We ran DFT-HSE06 on Nᵢ in zircon-type ZrSiO₄ (remark: the guest may have taken a host atom's site; this charge state isn't settled) and found that its N–Si nearest-neighbour bond length for charge -3 is 1.65 Å.